First-principles data

When MnK2I3Cl3 [Fmm2, no. 42] is calculated with r2SCAN+rVV10 (remark: doubtful: it includes the strain energy of another functional's geometry), the energy of mixing ΔE_mix (reference states: K2MnCl6 and K2MnI6, both in space group Fm-3m) is 22.09 meV atom⁻¹.